{"formula": "monoclinic SrPb(CN2)Cl2", "sg": "Cm", "xc": "r2SCAN shifted to the HSE06 gap", "energy at which direct absorption first reaches 1 per micrometre [eV]": 4.12, "calculated absorption onset relative to the band gap [eV]": 0.10, "energy at which direct absorption first reaches 10 per micrometre [eV]": 4.79, "coefficient of direct absorption for 589 nm light [per μm]": 0.00, "maximum theoretical PV efficiency for a 0.5-micrometer-thick absorber (direct absorption only) [%]": 0.0}
{"formula": "tetragonal ScNb2Ru3", "sg": "P4/mmm", "xc": "DFT (r2SCAN)", "shortest Nb–Ru distance [angstrom]": 2.70, "shortest Sc–Ru distance [angstrom]": 2.79}
{"formula": "tetragonal ordered Hf0.5Zr2.5Si2", "sg": "P4/m", "xc": "DFT (r2SCAN)", "average Bader charge of Hf [e]": 0.86, "average Bader charge of Zr [e]": 1.16, "average Bader charge of Si [e]": -1.67}
{"formula": "monoclinic C7H9CuMo3N5O10", "sg": "P21/m", "xc": "r2SCAN+rVV10", "calculated smallest valence-to-conduction band separation at the same k-point [eV]": 1.50}
{"formula": "hexagonal Y3Au5", "sg": "P-62m", "xc": "DFT (r2SCAN)", "L* value": 73, "CIELAB red-green coordinate a*": 5, "CIE b*": -5, "chroma (C*ab)": 7}
{"formula": "orthorhombic Ra2ZnBi2", "sg": "Ibam", "xc": "hybrid DFT (HSE06)", "calculated smallest valence-to-conduction band separation at the same k-point [eV]": 0.78, "calculated band gap including spin-orbit coupling [eV]": 0.11, "calculated minimum vertical band gap in the presence of SOC [eV]": 0.11}
{"formula": "trigonal NaScSnBr6", "sg": "P-31c", "xc": "r2SCAN+rVV10", "modulus of the bromine nuclear quadrupole coupling e²Qq/h [MHz]": 137, "highest-frequency Br NQR line [MHz]": 73.1}
{"formula": "Tl3Cu2PdF9", "sg": "P-3m1", "xc": "DFT (r2SCAN)", "calculated Eg [eV]": 0.0}
{"formula": "monoclinic Na2C2O4N8·3H2O", "sg": "C2", "xc": "DFT (r2SCAN)", "band gap pressure coefficient [meV/GPa]": -8.1, "calculated band-gap deformation potential dE_g/d ln V [eV]": 0.18, "calculated dE_g^dir/d ln V [eV]": 0.18, "bulk modulus [GPa]": 21.9}
{"formula": "cubic TiNiIrAl", "sg": "F-43m", "xc": "DFT (r2SCAN)", "enthalpy of formation [eV/atom]": -0.9}
{"formula": "tetragonal Sc2Rh", "sg": "I4/mcm", "xc": "DFT (r2SCAN)", "unscreened Drude plasma frequency ħω_p [eV]": 3.21, "smallest principal Drude plasma energy ħω_p [eV]": 2.80, "energy of the lowest plasmon mode [eV]": 11.75, "Q_LSP (−ε′/ε″) at 633 nm": 0.03, "solar absorptance αs (opaque) [%]": 45, "daylight transmittance of a 10 nm film [%]": 33}
{"formula": "orthorhombic Hf3B4", "sg": "Immm", "xc": "DFT (r2SCAN)", "remark": "metallic, and in good metals electrons carry most of the heat", "κe (Wiedemann–Franz, 300 K) [W/m·K]": 52, "bulk/shear modulus ratio": 1.09, "longitudinal elastic wave velocity (vl) [km s⁻¹]": 6.46, "transverse speed of sound [km s⁻¹]": 4.15, "Debye-averaged speed of sound [km s⁻¹]": 4.55, "T_Debye [K]": 599, "amorphous limit of the lattice thermal conductivity [W/m·K]": 1.6}
{"formula": "monoclinic Li2ThS3", "sg": "C2/m", "xc": "DFT (r2SCAN)", "enthalpy of formation [eV/atom]": -1.9}
{"formula": "monoclinic C14H10Li2O6", "sg": "P21/c", "xc": "r2SCAN+rVV10", "bulk modulus B0 [GPa]": 24}
{"formula": "tetragonal ScMnPd14", "sg": "P4/mmm", "xc": "DFT (r2SCAN)", "mean Sc Bader volume [Å³]": 9.6, "mean Mn Bader volume [Å³]": 10.8, "mean Pd Bader volume [Å³]": 15.8}
{"formula": "orthorhombic Ca2Co5Ge4", "sg": "Fmmm", "xc": "DFT (r2SCAN)", "resistivity–mean free path product along the worst axis [×10⁻¹⁶ Ω m²]": 90.7}
{"formula": "monoclinic Cr4OF11", "sg": "C2", "xc": "r2SCAN+U", "ΔE_hull [meV atom⁻¹]": 28, "ρ [g cm⁻³]": 3.93}
{"formula": "LaRuGe3", "sg": "I4mm", "xc": "DFT (r2SCAN)", "L* value": 78, "CIELAB red-green coordinate a*": 2, "CIE b*": 3, "chroma (C*ab)": 3}
{"formula": "tetragonal ScRh3Al2", "sg": "P4/mmm", "xc": "DFT (r2SCAN)", "shortest Rh–Al distance [angstrom]": 2.60, "shortest Sc–Rh distance [angstrom]": 2.73}
{"formula": "trigonal CoPd2Te6", "sg": "P-31m", "xc": "r2SCAN+rVV10", "mean Co Bader volume [Å³]": 12.1, "mean Pd Bader volume [Å³]": 18.4, "mean Te Bader volume [Å³]": 27.6}
{"formula": "Sn5Te4Se", "sg": "I4/mmm", "xc": "r2SCAN+rVV10", "reflectance at 450 nm [%]": 69, "reflectance at 550 nm [%]": 73, "reflectance at 633 nm [%]": 74, "reflectance at 650 nm [%]": 73}
{"formula": "orthorhombic AgAu2", "sg": "Immm", "xc": "DFT (r2SCAN)", "remark": "metallic, and in good metals electrons carry most of the heat", "bulk/shear modulus ratio": 5.05, "longitudinal elastic wave velocity (vl) [km s⁻¹]": 3.29, "transverse speed of sound [km s⁻¹]": 1.30, "Debye-averaged speed of sound [km s⁻¹]": 1.47, "T_Debye [K]": 169, "amorphous limit of the lattice thermal conductivity [W/m·K]": 0.49}
{"formula": "monoclinic K2Cu(SeO3)2", "sg": "C2/m", "xc": "hybrid DFT (HSE06)", "largest absolute integrated magnetization in any Cu atomic sphere [μB]": 0.76}
{"formula": "Hf2Co3Ga", "sg": "P63/mmc", "xc": "DFT (r2SCAN)", "abs. cross section per particle volume (small sphere in water, 400–700 nm) [μm²/μm³]": 12, "abs. cross section per particle volume (small sphere in water, 700–1350 nm) [μm²/μm³]": 3.7}
{"formula": "hexagonal Ti6VTe2", "sg": "P-62m", "xc": "DFT (r2SCAN)", "bulk modulus B0 [GPa]": 114}
{"formula": "ZrTiFe2", "sg": "Fm-3m", "xc": "DFT (r2SCAN)", "density of states at the Fermi level [per eV per atom]": 0.73}
{"formula": "Cm(CN2)Cl", "sg": "P21/m", "xc": "DFT (r2SCAN)", "calculated Eg [eV]": 3.3}
{"formula": "tetragonal AgGa2", "sg": "P4/mmm", "xc": "DFT (r2SCAN)", "abs. cross section per particle volume (small sphere in water, 400–700 nm) [μm²/μm³]": 10, "abs. cross section per particle volume (small sphere in water, 700–1350 nm) [μm²/μm³]": 3.2}
{"formula": "monoclinic KTl2TmF6", "sg": "P21/c", "xc": "hybrid DFT (HSE06)", "remark": "4f levels left out", "calculated smallest valence-to-conduction band separation at the same k-point [eV]": 5.78, "calculated band gap including spin-orbit coupling [eV]": 5.56, "calculated minimum vertical band gap in the presence of SOC [eV]": 5.59}
{"formula": "tetragonal MgPd12Pt3", "sg": "P4/mmm", "xc": "DFT (r2SCAN)", "resistivity–mean free path product along the worst axis [×10⁻¹⁶ Ω m²]": 14.6, "degree of spin polarization of the current [%]": 16}
{"formula": "Zr6AgAu", "sg": "Pm-3", "xc": "DFT (r2SCAN)", "real permittivity ε′ at 633 nm": -15, "imaginary part of the relative permittivity at 633 nm": 24}
{"formula": "tetragonal Zr2PdBe2", "sg": "P4/mbm", "xc": "DFT (r2SCAN)", "modulus of the palladium nuclear quadrupole coupling e²Qq/h [MHz]": 222, "highest-frequency Pd NQR line [MHz]": 66.6, "EFG Vzz (Be) [×10²¹ V/m²]": 0.12, "EFG asymmetry parameter η at the Be site": 0.26, "modulus of the beryllium nuclear quadrupole coupling e²Qq/h [MHz]": 0.153, "highest-frequency Be NQR line [MHz]": 0.077}